DFT results

[r²SCAN] trigonal Ca2 Sn1 Zn6 (P-3m1, trigonal): resistivity times mean free path along worst axis = 17.5 ×10⁻¹⁶ Ω m²
[r²SCAN] tetragonal Ni4 Pd8 Y1 (I4/mmm, tetragonal): resistivity times mean free path along worst axis = 17.5 ×10⁻¹⁶ Ω m², spin polarisation of current = 25 %
[r²SCAN] monoclinic Pd8 S1 Se2 (C2/m, monoclinic): resistivity times mean free path along worst axis = 39.1 ×10⁻¹⁶ Ω m²
[r²SCAN+rVV10] NbW3Te6Se2 (Pmm2): resistivity times mean free path along worst axis = 359 ×10⁻¹⁶ Ω m²